DFT results

Task: estimate the rev-vdW-DF2 result for solid Ta(iPr-amd)(C5Me5)(NtBu) (molecular solid, space group P212121, 4 formula units in the primitive cell).
Answer: mean Ta-N bond length 2.062 Å, mean Ta-C bond length 2.460 Å, shortest intermolecular C···C distance 3.19 Å, intermolecular d_min(C···H) 2.70 Å and shortest intermolecular H···H distance 2.16 Å